{"compound": "GeSc2Te4", "space_group": "I-4m2, #119", "system": "(100) face, 5.9 Å film", "method": "DFT-LDA", "ionization potential [eV]": 5.3}
{"compound": "Sn2S3Se", "system": "free-standing 2D crystal", "method": "DFT (PBEsol)", "ionization potential [eV]": 6.2}
{"compound": "InGaSe2", "space_group": "P-3m1, #164", "system": "free-standing 2D crystal, 3 layers", "method": "rev-vdW-DF2", "remark": "doubtful", "ionization potential [eV]": 5.7}
{"compound": "boron nitride", "system": "thin (110)-oriented layer, about 9 Å thick, with Al for the outermost B", "method": "HSE06@PBE", "ionization potential [eV]": 3.8}
{"compound": "Pb3SSeTe", "space_group": "I4mm, #107", "system": "(110) face, 9.3 Å film", "method": "HSE06@PBE", "ionization potential [eV]": 4.6}
{"compound": "magnesium monoxide", "system": "thin (001)-oriented layer, about 10 Å thick, with Ge for the outermost Mg", "method": "r2SCAN meta-GGA", "ionization potential [eV]": 5.3}
{"compound": "AlBN2", "space_group": "Cm", "system": "(010) surface, 4.0 Å film", "method": "DFT (PBEsol)", "ionization potential [eV]": 4.8}
{"compound": "wurtzite indium monoarsenide", "system": "(10-10) face, 3.7 Å film", "method": "PBEsol+D3", "ionization potential [eV]": 5.0, "experiment": "InAs (F-43m): ionisation energy 5.3 eV (photoemission threshold)"}